First-principles data

Calculations on Fe4Pd in R-3m with MACE-MPA-0 (machine-learned potential) yield a volume of 12.7 Å³ per atom.
With PET-OMat-S (machine-learned potential), we obtain for CeBaNCl3 in No. 46 a volume of 26.3 Å³ per atom.